According to PET-OMAD-S (machine-learned potential), C2Si3Ge5 [R3m] has a C44 of 52.93 GPa, a polycrystalline Poisson's ratio ν (Hill average) of 0.253, a calculated Vickers hardness (empirical relation) of 8.563 GPa, an aggregate compressional wave velocity VP of 6.167 km s⁻¹, a transverse sound velocity vt of the polycrystalline aggregate of 3.545 km s⁻¹ and an elastic Debye temperature θD of 452.8 K.

According to PET-OMat-S (machine-learned potential), Mg3Rh2PdIn3 [P-62m] has a C44 of 36.36 GPa, a polycrystalline Poisson's ratio ν (Hill average) of 0.338, an aggregate compressional wave velocity VP of 4.199 km s⁻¹, a transverse sound velocity vt of the polycrystalline aggregate of 2.078 km s⁻¹ and an elastic Debye temperature θD of 263.6 K.

At the SevenNet-0 (machine-learned potential) level, Ba4CdMg [P4/mmm, #123] shows a C44 of 4.23 GPa, a polycrystalline Poisson's ratio ν (Hill average) of 0.310, an aggregate compressional wave velocity VP of 2.284 km s⁻¹, a transverse sound velocity vt of the polycrystalline aggregate of 1.199 km s⁻¹ and an elastic Debye temperature θD of 110.0 K.

At the rev-vdW-DF2 level, Cd3HgSe2Te2 [P3m1, #156] shows a C44 of 9.42 GPa, a polycrystalline Poisson's ratio ν (Hill average) of 0.370, an aggregate compressional wave velocity VP of 3.040 km s⁻¹, a transverse sound velocity vt of the polycrystalline aggregate of 1.381 km s⁻¹ and an elastic Debye temperature θD of 144.2 K.

According to SevenNet-l3i5 (machine-learned potential), CdF6Na3 [R3, #146] has a C44 of 17.23 GPa, a polycrystalline Poisson's ratio ν (Hill average) of 0.334, an aggregate compressional wave velocity VP of 4.162 km s⁻¹, a transverse sound velocity vt of the polycrystalline aggregate of 2.078 km s⁻¹ and an elastic Debye temperature θD of 282.3 K.

According to GGA-PBEsol, As2Ga5PSb2 [R3m, #160] has a C44 of 33.21 GPa, a polycrystalline Poisson's ratio ν (Hill average) of 0.259, a calculated Vickers hardness (empirical relation) of 5.382 GPa, an aggregate compressional wave velocity VP of 4.567 km s⁻¹, a transverse sound velocity vt of the polycrystalline aggregate of 2.606 km s⁻¹ and an elastic Debye temperature θD of 297.1 K.

According to r²SCAN, CoMoN2 [P63mc, #186] (remark: doubtful) has a C44 of 33.49 GPa, a polycrystalline Poisson's ratio ν (Hill average) of 0.336, an aggregate compressional wave velocity VP of 7.205 km s⁻¹, a transverse sound velocity vt of the polycrystalline aggregate of 3.582 km s⁻¹ and an elastic Debye temperature θD of 550.3 K.

According to MACE-MPA-0 (machine-learned potential), InLaSc2 [P4/mmm, #123] has a C44 of 45.27 GPa, a polycrystalline Poisson's ratio ν (Hill average) of 0.278, an aggregate compressional wave velocity VP of 3.717 km s⁻¹, a transverse sound velocity vt of the polycrystalline aggregate of 2.061 km s⁻¹ and an elastic Debye temperature θD of 228.0 K.